Calculated properties

amorphous Ga-Zn mixed oxide with a molar Ga-to-Zn ratio of 5:1, Ga atom (with a share of the trapped electrons; neighbours O at 1.85, 1.87 and 1.96 Å; nearest metal Zn at 2.64 Å; 1.7 Å from the defect) at an O vacancy (charge 0; the missing O was bonded to 2 Ga and 1 Zn; nearest metals Zn at 1.6 Å, Ga at 1.7 Å, Ga at 1.7 Å, Ga at 3.2 Å and Ga at 3.7 Å) | r2SCAN (remark: not checked against measurements; a learned potential made the glass; with the core hole its sign may differ) | initial-state Ga 1s core-level shift (CLS) from the mean Ga binding energy in the defect-free film 0.58 eV | Ga 1s binding energy shift without final-state effects, relative to the same atom in the absence of the defect 0.35 eV